With r2SCAN+rVV10, we obtain for HfCl4 adsorbed on a full inhibitor layer of aniline (bound by aniline → C6H6N* + ½ H2; 2.4 per nm²) on clean tantalum (110) surface (1.23 nm² periodic slab model) a shortest distance from the molecule's Cl to an inhibitor's H of 2.30 Å, a shortest distance from the molecule's Hf to an inhibitor's C of 2.31 Å, a height of the precursor's Hf above the undisturbed layer's top heavy atom of 2.3 Å and a net Bader charge of the adsorbed molecule of -0.27 e.

Calculations on MoCl5 adsorbed on a full inhibitor layer of butylphosphonic acid (bound by BuPO3H2 → PC4H10O3* + H*; 2.8 per nm²), less one molecule per cell, on wurtzite CoO(0001) with 5.7 bridging OH per nm² (a model of cobalt's native oxide) (1.40 nm² cell) with r2SCAN+rVV10 (remark: its electronic state is in doubt) yield a shortest distance from the molecule's Cl to an inhibitor's H of 1.89 Å, a shortest distance from the molecule's Cl to the surface's Co of 2.32 Å, a shortest distance from the molecule's Mo to the surface's O of 2.04 Å, a height of the precursor's Mo above the undisturbed layer's top heavy atom of -3.0 Å and a net Bader charge of the adsorbed molecule of -0.94 e.

Calculations on TaCl5 adsorbed on a full inhibitor layer of butanethiol (bound by BuSH → C4H9S* + ½ H2; 6.1 per nm²), less one molecule per cell, on bare W(110) (1.48 nm² cell) with r2SCAN+rVV10 (remark: it binds more strongly between the inhibitors; the adsorbed precursor is ionized, so this holds only at about one per cell; the reference layer relaxed to a lower form) yield a shortest distance from the molecule's Cl to an inhibitor's H of 2.84 Å, a height of the precursor's Ta above the undisturbed layer's top heavy atom of 1.8 Å and a net Bader charge of the adsorbed molecule of -0.46 e.

With r2SCAN+rVV10, we obtain for MoCl5 adsorbed on a full inhibitor layer of butylsilane (bound by SiH3(nBu) → SiC4H11* + ½ H2; 5.6 per nm²), less one molecule per cell, on clean TiN(100) (1.78 nm² periodic slab model) (remark: the adsorbed precursor is ionized, so this holds only at about one per cell) a shortest distance from the molecule's Cl to an inhibitor's H of 2.70 Å, a height of the precursor's Mo above the undisturbed layer's top heavy atom of 1.2 Å and a net Bader charge of the adsorbed molecule of -0.54 e.

Calculations on MoCl5 adsorbed on a full inhibitor layer of butanethiol (bound by BuSH → C4H9S* + H*; 4.4 per nm²) on bare NiSi(010), in the setting Pnma, whose b is the shortest axis (1.13 nm² cell) with r2SCAN+rVV10 (remark: the adsorbed precursor is ionized, so this holds only at about one per cell; the slab has a lower form) yield a shortest distance from the molecule's Cl to an inhibitor's H of 2.65 Å, a height of the precursor's Mo above the undisturbed layer's top heavy atom of 0.5 Å and a net Bader charge of the adsorbed molecule of -0.67 e.

Calculations on MoO2Cl2 adsorbed on a full inhibitor layer of octylphosphonic acid (bound by OctPO3H2 → OctPO3H2*; 4.5 per nm²), less one molecule per cell, on amorphous Al2O3 surface with an OH density of 7.2 nm⁻² (1.11 nm² periodic slab model) with r2SCAN+rVV10 (remark: one patch of a glass that a learned potential made; the reference layer relaxed to a lower form; the slab has a lower form) yield a shortest distance from the molecule's Cl to an inhibitor's H of 2.04 Å, a shortest distance from the molecule's Mo to an inhibitor's O of 2.11 Å, a height of the precursor's Mo above the undisturbed layer's top heavy atom of -7.3 Å and a net Bader charge of the adsorbed molecule of -0.13 e.

With r2SCAN+rVV10, we obtain for MoCl5 adsorbed on a full inhibitor layer of butanethiol (bound by BuSH → C4H9S* + H*; 3.6 per nm²) on bare CoSi2(111), ending in a Si-Co-Si trilayer (1.10 nm² cell) (remark: the adsorbed precursor is ionized, so this holds only at about one per cell) a shortest distance from the molecule's Cl to an inhibitor's H of 2.54 Å, a height of the precursor's Mo above the undisturbed layer's top heavy atom of -0.5 Å and a net Bader charge of the adsorbed molecule of -0.78 e.

With r2SCAN+rVV10, we obtain for MoCl5 adsorbed on a full inhibitor layer of ethanol (bound by EtOH + OH* → C2H5O* + H2O; 4.5 per nm²) on hydroxylated monoclinic ZrO2(-111) with 4.5 bridging OH nm⁻² (1.33 nm² periodic slab model) a shortest distance from the molecule's Cl to an inhibitor's H of 2.60 Å, a height of the precursor's Mo above the undisturbed layer's top heavy atom of 1.6 Å and a net Bader charge of the adsorbed molecule of -0.07 e.